AlMe3 adsorbed on α-quartz SiO2(10-10) with 7.6 vicinal silanols per nm², coverage 0.76 per nm², intact by r²SCAN+rVV10 -> E$_{def}$(surface) 0.35 eV, deformation energy of the adsorbate 0.26 eV, adsorbate-surface interaction energy E$_{int}$ at the adsorbed geometry -1.76 eV, change in nonlocal dispersion energy on adsorption -0.31 eV